Calculated properties

According to Stillinger-Weber (force field), Cd2Hg2ZnTe5 (space group Imm2, No. 44) has a bulk modulus B of 44 GPa.

When CoFe (Pm-3m) is measured, the ordered moment is 2.8 μB (for Fe, ordered alloy, approximate, neutron diffraction and magnetization). At the PBE level, CoFe (space group Fd-3m, No. 227) shows a density of electronic states g(E) within roughly 0.4 eV on either side of the Fermi level of 1.189 states/eV per atom, a spin polarization P close to the Fermi level of -45.04 %, a max. atomic spin moment ms of 2.528 Bohr magnetons and an energy relative to the ordered R-3m structure of 1.294 meV per atom.

At the LDA level, BaCaRu2O6 (space group Imm2, No. 44) (lattice fixed to that of BaSrRu2O6) shows a density of electronic states g(E) within roughly 0.2 eV on either side of the Fermi level of 0.709 states/eV per atom, a spin polarization P close to the Fermi level of -5.92 % and a max. atomic spin moment ms of 1.011 Bohr magnetons.

According to PBEsol, MgZnO2 (space group R3m) has a bulk modulus B of 133 GPa.

According to r2SCAN, Ga2BSb3 (space group P3m1) (at 1.5 GPa) has a density of electronic states g(E) within roughly 0.2 eV on either side of the Fermi level of 0.027 states/eV per atom.

According to PBEsol, NaTlO (space group P6_3mc, No. 186) (-0.5% (0001) biaxial strain) has a strain perpendicular to the (0001) plane of 0.148 %.

According to PBE, Ta3As5 (space group Pmmm, No. 47) has a density of electronic states g(E) within roughly 0.2 eV on either side of the Fermi level of 0.551 states/eV per atom.

At the PET-MAD-S 1.6 (machine-learned potential) level, BaLaAl2Ge2 (space group Pmm2, No. 25) shows a cell volume per atom of 26 Å3/atom.

At the SevenNet-0 (machine-learned potential) level, ZrNb3O8 (space group P2/m) shows a lowest optical-branch frequency at the BZ center (negative for an imaginary mode) of 54.58 cm^-1.

According to WC, CoCu (space group R-3m, No. 166) has an energy relative to the P-6m2 phase of -12.96 meV per atom, a ν (Hill average) of 0.322, a vL (polycrystal) of 5.804 km s⁻¹, a transverse sound velocity vt of the polycrystalline aggregate of 2.971 km s⁻¹ and a Debye temperature ΘD from the average sound velocity of 446.1 K.

At the CHGNet 0.3.0+D3(BJ) (machine-learned potential) level, cubic barium stannate (space group Pm-3m, No. 221) (-0.5% axial strain in the [001] direction) shows a total energy per atom referenced to zero strain of 0.226 meV per atom and a uniaxial stress σ (positive in tension) of -1.061 GPa.

According to LDA, ordered Ge0.5Sn0.5F2 (space group P4/nmm, No. 129) has an electron effective mass m* of 1.22 m_e.